Q: What does r²SCAN+rVV10 give for rhombohedral MoS2(0001) covered by bcc Ta(110)?
A: The minimum atom–atom distance between film and substrate is 2.45 Å and the dipole potential step across the interface is 0.03 eV.

Task: estimate the r²SCAN+rVV10 result for tetragonal InGaAs2(100) [zincblende (110)] covered by tetragonal V5Si3(110) (remark: this method failed a lab check: work of separation).
Answer: work per unit area to separate the interface into two free surfaces 2.39 J/m^2

Q: What does HSE06 + SOC give for the Ge0.5Si0.5/Ge0.03125Si0.96875 heterojunction, pseudomorphic on Ge0.5Si0.5(001)?
A: The conduction band lineup (Ge0.03125Si0.96875 measured from Ge0.5Si0.5) is -0.418 eV, the valence band lineup (Ge0.5Si0.5 measured from Ge0.03125Si0.96875) is 0.251 eV, the computed energy gap of Ge0.5Si0.5 is 0.968 eV and the computed energy gap of Ge0.03125Si0.96875 is 0.801 eV.

Task: estimate the r2SCAN result for copper containing dissolved rhodium at 750 kelvin.
Answer: ΔG_seg at grain boundaries -0.130 eV, segregation energy at the most favorable site -0.247 eV and volume change per dissolved impurity atom 2.984 Å3

Task: estimate the r²SCAN+rVV10 result for tetragonal BaHI(001) covered by InSe(0001) (P-6m2).
Answer: work per unit area to separate the interface into two free surfaces 0.18 J/m^2, minimum atom–atom distance between film and substrate 3.78 Å and dipole potential step across the interface 0.14 eV

Task: estimate the r²SCAN with HSE06's opening result for a-SiO2/largely crystalline HfO2 with a layer of (C,Ca)O_x, C:Ca = 50:50 (remark: a learned potential made the glass).
Answer: computed slab bandgap 4.893 eV

Task: estimate the r²SCAN+rVV10 result for hexagonal MoN(10-10) covered by fluorite CaF2(110) (remark: this method missed its lab check).
Answer: static dielectric constant κ of the film's parent bulk crystal perpendicular to the interface 7.05 and bulk-crystal electronic permittivity of the film material in the film's out-of-plane direction 2.20

Task: estimate the r²SCAN+rVV10 with HSE06 band edges result for Cmcm HfTe5(010) on P2/c GdTaO4(010) (remark: this method failed a lab check: a barrier's change between two metals on one substrate; 4f levels left out).
Answer: electron Schottky barrier 2.07 eV and hole Schottky barrier 3.53 eV

Q: What does a dielectric-dependent hybrid + SOC give for the BaTi0.5Sn0.5O3/PbSn0.25Zr0.75O3 heterojunction, pseudomorphic on BaTi0.5Sn0.5O3(001) (remark: this method failed a lab check: barrier for electrons)?
A: The conduction band lineup (PbSn0.25Zr0.75O3 measured from BaTi0.5Sn0.5O3) is -0.371 eV.

Q: What does r²SCAN+rVV10 give for α-BiNbO4(010) covered by perovskite SrBiO3(011)?
A: The work per unit area to separate the interface into two free surfaces is 1.17 J/m^2, the minimum atom–atom distance between film and substrate is 2.12 Å and the dipole potential step across the interface is -0.58 eV.

Task: estimate the r2SCAN result for Be substituting for Ge or Si at the Si0.5Ge0.5/Si(111) heterointerface (1.95 × 10¹⁴ atoms per square centimeter) (remark: the alloy is an ordered stand-in).
Answer: energy at the Si site in the second atomic layer of Si0.5Ge0.5 relative to the main interface site 0.00 eV, relative energy (Ge site in bulk-like Si0.5Ge0.5 vs. main interface site) -0.01 eV and relative energy (Si site in bulk-like Si0.5Ge0.5 vs. main interface site) -0.07 eV

Task: estimate the r²SCAN+rVV10 with HSE06 band edges result for cubic AlP(110) on a tetragonal Ga2AsP(100) [zincblende (110)] substrate, fit 3 (remark: this method missed its lab check).
Answer: valence band lineup (AlP measured from Ga2AsP) -1.01 eV and conduction band lineup (AlP measured from Ga2AsP) -0.50 eV

Q: What does r²SCAN+rVV10 give for the Cd(0001)/LiCl(001) (rock salt structure) interface (remark: this method failed a lab check: a work of adhesion's change between two substrates)?
A: The reversible work per unit area to separate the interface into two free surfaces is 0.28 J/m^2, the W_adh (upper limit 2 × metal surface energy) is 0.28 J/m^2 and the equilibrium contact angle is 112 °.

Task: estimate the r²SCAN+rVV10 result for marcasite-type CuSe2(101) covered by orthorhombic PtGe2(101).
Answer: work per unit area to separate the interface into two free surfaces 1.34 J/m^2, minimum atom–atom distance between film and substrate 2.52 Å and contact potential difference -0.79 eV

Task: estimate the r²SCAN+rVV10 result for Fm-3m Pd(100) on I-4 Zr3Te(110).
Answer: work per unit area to separate the interface into two free surfaces 5.29 J/m^2, minimum atom–atom distance between film and substrate 2.39 Å and contact potential difference 1.63 eV

Task: estimate the r²SCAN+rVV10 with HSE06 band edges result for c-BN(100) on a monoclinic In2Ge2O7(010) substrate.
Answer: valence band lineup (BN measured from In2Ge2O7) 2.46 eV and conduction band lineup (BN measured from In2Ge2O7) 4.38 eV

Q: What does r²SCAN+rVV10 give for monoclinic As2S3(010) covered by δ-Ni2Si(101)?
A: The minimum atom–atom distance between film and substrate is 2.18 Å and the dipole potential step across the interface is -0.16 eV.

Q: What does r²SCAN+rVV10 with HSE06 band edges give for P2/c YTaO4(11-1) on P21/c Ba2TiO4(001)?
A: The valence band lineup (YTaO4 measured from Ba2TiO4) is -1.36 eV and the conduction band lineup (YTaO4 measured from Ba2TiO4) is -1.49 eV.

Task: estimate the r2SCAN result for Mg in place of Ga at the interface of Pt(001) on GaAs(001) (0.78×10¹⁴ per cm²) (remark: the Fermi level reaches a band edge; an idealized interface; this method failed its lab check on Si and Ge).
Answer: dopant-induced shift of the electron Schottky barrier 0.21 eV

Q: What does r²SCAN+rVV10 give for cubic YN(100) covered by hexagonal TiSe(10-10) (remark: this method failed a lab check: work of separation)?
A: The work per unit area to separate the interface into two free surfaces is 0.62 J/m^2.

Task: estimate the r²SCAN with HSE06 band edges result for Nb5Si3 on Si(001), with segregated Pt (remark: this method failed its lab check).
Answer: electron Schottky barrier 0.54 eV and hole Schottky barrier 0.58 eV

Q: What does r²SCAN+rVV10 with HSE06 band edges give for MoO3 on HfSe3 (remark: unreliable, as it has next to no gap; this method failed a lab check: barrier for holes)?
A: The valence band lineup (HfSe3 measured from MoO3) is 2.533 eV.

Task: estimate the HSE06 + SOC result for the InP/Hg0.125Zn0.875Se0.5Te0.5 heterojunction, pseudomorphic on InP(110) (remark: this method failed a lab check: barrier for electrons).
Answer: conduction band lineup (Hg0.125Zn0.875Se0.5Te0.5 measured from InP) 0.359 eV

Q: What does r²SCAN+rVV10 with HSE06 band edges give for hexagonal NbB2(10-11) on tetragonal BaCu2O2(101) (remark: this method failed a lab check: a barrier's change between two metals on one substrate)?
A: The electron Schottky barrier is 0.41 eV and the hole Schottky barrier is 2.18 eV.

Task: estimate the r2SCAN result for an IrSi contact on 3C-SiC(001).
Answer: interface energy E_int 1.38 J/m^2

Q: What does r²SCAN+rVV10 with HSE06 band edges give for rhombohedral Ge4As2Te7(0001) on a spinel MgSc2S4(110) substrate?
A: The valence band lineup (Ge4As2Te7 measured from MgSc2S4) is 1.43 eV and the conduction band lineup (Ge4As2Te7 measured from MgSc2S4) is -1.01 eV.

Task: estimate the r²SCAN+rVV10 result for cubic CrN(100) covered by hexagonal MnBi(10-10).
Answer: minimum atom–atom distance between film and substrate 2.60 Å and dipole potential step across the interface 0.45 eV

Task: estimate the r²SCAN+rVV10 result for P-3m1 ZrSe2(0001) on Fm-3m GeTe(111).
Answer: work per unit area to separate the interface into two free surfaces 0.32 J/m^2, minimum atom–atom distance between film and substrate 2.88 Å and dipole potential step across the interface 0.74 eV

Q: What does r²SCAN+rVV10 give for the CuPd(110)/Y2O3(110) (bixbyite structure) interface (remark: this method failed a lab check: a work of adhesion's change between two substrates)?
A: The reversible work per unit area to separate the interface into two free surfaces is 1.30 J/m^2, the W_adh (upper limit 2 × metal surface energy) is 1.30 J/m^2 and the equilibrium contact angle is 109 °.

Q: What does r²SCAN+rVV10 with HSE06 band edges give for R-3m SnSb2Te4(0001) on P63mc CdSe(0001)A?
A: The valence band lineup (SnSb2Te4 measured from CdSe) is 0.47 eV and the conduction band lineup (SnSb2Te4 measured from CdSe) is -0.77 eV.

Q: What does r²SCAN+rVV10 give for hexagonal Ti5Si3(10-10) covered by hexagonal Ta2GaC(0001)?
A: The work per unit area to separate the interface into two free surfaces is 5.01 J/m^2, the minimum atom–atom distance between film and substrate is 2.57 Å and the contact potential difference is 0.56 eV.

Task: estimate the r2SCAN result for the amorphous ZrO2/crystalline MoRe interface, with 7 O/nm² at the interface (remark: a learned potential made the glass; this method failed its lab check).
Answer: effective gate work function φ_m,eff 4.433 eV